PBE+D3(BJ) predicts that 1T-hafnium diselenide (-3% biaxial strain in the (0001) plane) has a strain-induced change in total energy of 20.91 meV per atom and an avg. in-plane stress (+ = tension) of -4.216 GPa.
PBE predicts that Fe2BiTiO6 (R3) has a cell parameter a of 5.333 Å, a c lattice constant of 14.36 Å, a density ρ of 6.542 g/cm^3 and a mean nearest-neighbour distance of 1.996 Å.
MACE-MPA-0 (machine-learned potential) gives Ti2MoNiSi4 (Pm) a frequency of the lowest Γ-point optical mode (negative values denote imaginary frequencies) of 128.5 cm^-1.
PBEsol predicts that γ-dicalcium silicate (Pnma) (-1% biaxial strain in the (100) plane) has an average electron effective mass of 0.55 m_0.
PBE gives W2TeO9 (Cmmm) (-1.2% uniaxial strain along [100]) (remark: doubtful) an average electron effective mass of 0.26 m_0.
GFN1-xTB (tight binding) gives Ga3AlP4 (P-43m) (+1.2% biaxial strain in the (001) plane) a strain-induced change in total energy of 2.025 meV per atom and an avg. in-plane stress (+ = tension) of 1.210 GPa.
PBEsol predicts that SnHgNd2O6 (P4/mmm) has a density ρ of 8.186 g/cm^3, a mean nearest-neighbour distance of 2.196 Å, a cell parameter a of 4.090 Å, a c lattice constant of 8.533 Å and a mean distance between the tin site and the 2 closest atoms of 1.977 Å.
PBE+SOC gives V2NbTaN4 (Pmm2) (remark: doubtful) a near-Fermi-level density of states (DOS, window half-width ≈ 0.2 eV) of 0.123 states/eV per atom.
MACE-MPA-0+D3(BJ) (machine-learned potential) predicts that Bi4AlIn3 (P3m1) (remark: without LO-TO splitting) has a highest optical phonon frequency at Γ of 243 cm^-1.
r2SCAN predicts that Pt2Ir2GeSi3 (Pm) has a shortest Ir–neighbor distance in the first coordination shell of 2.394 Å and a maximum first-shell bond length around iridium of 3.088 Å.
PBEsol predicts that SnSi2C3 (I-4m2) (-2.4% biaxial strain in the (001) plane) has an average electron effective mass of 0.30 m_0.
PBE+D3(BJ) predicts that Al5PAs3Sb (Cm) has a mean atomic volume of 23 Å^3/atom.
PBE+D3(BJ) gives Ga2TeSe (P-6m2) (P-6m2 order with 5% unlike pairs) a harmonic average of the effective mass of holes over crystal directions of 0.140 m_0 and a total energy with respect to the P-6m2 configuration with 30% unlike-atom pairs of -0.354 meV per atom.
Measurements on LiGaO2 (Pna21) find a band gap of 5.2 eV. HSE06@PBE gives α-lithium gallate a calculated E_gap of 6.2 eV.
PBEsol gives Cd4HgSe5 (P3m1) (P3m1 order with 20% unlike pairs) a mean atomic volume of 28 Å^3/atom.
LDA predicts that a sheet of TiSnSSe3 (+2% uniaxial strain along a shortest lattice vector) (remark: doubtful) has a strain-induced change in total energy of 2.398 meV per atom.